Within r2SCAN+rVV10, a zero-bias MIM junction of FE HfO2(001) (Pca2_1) with W(110) on both sides (8 cation planes thick, bcc W strained to fit the film, abrupt single-domain model, polarization counted from cubic fluorite, with 1/2 N added for each outermost cation at its top interface, polarized away from the top interface, at the interface that the polarization points away from) (remark: not checked against measurements) is found to have an areal number density of film N to electrode W contacts of 11.5 per nm², a d_min(N_film–W_electrode) of 1.99 Å, an average N(film)–W(electrode) bond length of 2.08 Å, an areal number density of film O to electrode W contacts of 19.1 per nm², a d_min(O_film–W_electrode) of 2.05 Å and an average O(film)–W(electrode) bond length of 2.18 Å.